Formula	Space group	Case	Method	Frontier-band DMFT long-time local moment [Bohr magnetons]
orthorhombic perovskite CaCrO$_{3}$	-	bands: r2scan, kelvin: 600	r2SCAN+DMFT on the frontier bands at 600 K, paramagnetic	1.9
Ca$_{2}$CrTiO$_{6}$	No. 14	bands: r2scan, kelvin: 600	r2SCAN+DMFT on the frontier bands at 600 K, paramagnetic	2
Ti2VO6	P21/c	-	r2SCAN+DMFT on the frontier bands at 600 K, paramagnetic	1